HSE gives MgBePb2P4 [I-4] a compression modulus of 64 GPa.
HSE predicts that a thin film exposing the (101̄0) face of Zr₂ScN₃ (approx. thickness: 11 Å, orientation: {211} (parent cubic basis), substitution: C for outermost N) has a theoretical band-gap energy of 0.00 eV.
GGA-PBEsol gives a neutral N vacancy in epsilon-Ti2N [P42/mnm] (24-atom cell) a D(E) averaged from about 0.4 eV below to about 0.4 eV above EF of 0.614 states/eV per atom.
GGA-PBEsol gives CoFeTi₂Sb₂ [No. 160] a D(E) averaged from about 0.4 eV below to about 0.4 eV above EF of 0.976 states/eV per atom, a degree of spin polarisation around EF of -27.55 % and a maximum local spin moment of 0.751 μB.
r²SCAN predicts that the VCsI₃(101̄0) surface [No. 194] (13.8 Å slab) (remark: not the ground state) has a net magnetic moment μ of 0.60 Bohr magnetons per atom.
r2SCAN+rVV10 gives the (110) surface of Rh4NiIn5 [P4/mmm] (6.6 Å film) a vacuum work function of 4.63 eV.
r²SCAN gives a neutral Nb-on-Fe antisite (site 1 of 4) in Y3NbFe8 [Cm] (36-atom cell) a D(E) averaged from about 0.4 eV below to about 0.4 eV above EF of 0.642 states/eV per atom, a degree of spin polarisation around EF of -21.98 %, a total spin magnetic moment of the cell of 40.63 μB and a maximum local spin moment of 2.589 μB.
GGA-PBEsol gives In₅AlMn₂Ba₂ [No. 139] (remark: not the ground state) a net magnetic moment μ of 0.27 Bohr magnetons per atom.
HSE predicts that the CrBa₂O₃F(100) surface [No. 129] (3.9 Å slab) has a theoretical band-gap energy of 2.51 eV.
r²SCAN predicts that Fe replacing Cr in MnCrO₄ [No. 63] (1 out of 6) (remark: not the ground state) has an a of 5.575 Å, a length of lattice vector b of 8.087 Å, a c of 6.292 Å, an average distance from the impurity site to the 4 nearest atoms of 1.832 Å and a change in average atomic volume of -2.785 %.
GGA-PBEsol predicts that Zn2PbSnTe4 [P2/m] has a formation energy per atom of -0.22 eV atom⁻¹.
MACE-MPA-0 (machine-learned potential) predicts that InCe₂Ge₂ [No. 127] has an elastic stiffness coefficient c44 of 52.96 GPa, a Poisson's ratio (Voigt–Reuss–Hill average) of 0.289, a longitudinal acoustic velocity (polycrystalline average) of 3.688 km/s, a polycrystalline shear wave velocity of 2.008 km/s and a Debye temperature (elastic) of 229.5 K.
GFN1-xTB (tight binding) gives WSi₄C₅ [No. 156] a D(E) averaged from about 0.4 eV below to about 0.4 eV above EF of 0.156 states/eV per atom.
rVV10 gives a substitutional Pt dopant (site 1 of 2) in S [No. 145] (1 out of 27) an energy of substitution of 0.76 eV.
GGA-PBEsol predicts that a neutral Rh vacancy (site 4 of 4) in Rh₈La₃Sr [No. 160] (36-atom supercell) has a D(E) averaged from about 0.4 eV below to about 0.4 eV above EF of 0.769 states/eV per atom.
GGA-PBEsol predicts that Al₃NiCoRh [No. 99] has a compression modulus of 190 GPa.
SCAN gives a neutral Al-on-Hf antisite in Hf2Cr3Al [R-3m] (24-atom cell) a D(E) averaged from about 0.4 eV below to about 0.4 eV above EF of 0.981 states/eV per atom.
r²SCAN gives RbKCs₂Te₂Se₄ [No. 8] a directionally averaged hole effective mass (harmonic mean) of 1.557 m_e and a mixing enthalpy with respect to Cm Cs₂KRbTe₆ and Cm Cs₂KRbSe₆ of -52.41 meV atom⁻¹.
HSE predicts that the (100) surface of Lu2Cu2In [P4/mbm] (3.6 Å film) (remark: doubtful: it includes the strain energy of another functional's geometry) has a specific surface energy of 1.32 J m-2.
rev-vdW-DF2 predicts that an ultrathin sheet of PdTi₂S₆ [No. 2] (3-layer slab) has an ionization energy of 5.73 eV.
r²SCAN predicts that Sn replacing Cr in CrIn₂ScO₆ [No. 146] (1 out of 4) (remark: doubtful: the moment doesn't fit the electron count, so bands are partly filled on this k-mesh) has a theoretical widest band gap in the vicinity of the Fermi level of 1.498 eV and a theoretical HOMO-LUMO energy gap ΔEHL of 0.000 eV.
r2SCAN+SOC predicts that the HfScGe₄(010) surface [No. 38] (3.8 Å slab) (remark: doubtful) has a vacuum work function of 4.58 eV.
OFR2 gives the ZnHgBeS₃(100) surface [No. 44] (7.4 Å slab) a theoretical minimum direct band gap of 1.433 eV.
GGA-PBEsol gives the δ-Ni₂Al₃(112̄0) surface (4.0 Å slab) a vacuum work function of 4.62 eV.
r2SCAN+rVV10+SOC predicts that PbCa₂Br₆ [No. 12] has a theoretical band-gap energy of 3.23 eV.
SevenNet-0 (machine-learned potential) predicts that La₂SbSe [No. 166] has a cell volume per atom of 31.8 Å^3/atom.
r2SCAN+SOC gives Si substituting for C (site 1 of 4) in Ta5Ti2C7 [R-3m] (4.76% Si) a D(E) averaged from about 0.4 eV below to about 0.4 eV above EF of 0.292 states/eV per atom.
GGA-PBEsol gives a thin film exposing the (001) face of SrGe (around 10 angstroms thick, outermost strontium swapped out for yttrium) a vacuum work function of 3.33 eV.
r2SCAN+D3(BJ)-ATM gives the (100) surface of CsKPdH4 [I-4m2] (6.1 Å film) a theoretical band-gap energy of 3.33 eV.
PET-OMat-S (machine-learned potential) gives the (101) surface of Pd5Zn4Al [P4/mmm] (9.0 Å film) a specific surface energy of 1.42 J m-2.
MACE-MPA-0 (machine-learned potential) gives a neutral Ti vacancy in TiCu3Al2 [P63/mmc] (48-atom cell, from the pure elements) a ΔEf of 2.04 eV.
r²SCAN gives the PbBa₂(001) surface [No. 62] (5.3 Å slab) a vacuum work function of 1.85 eV.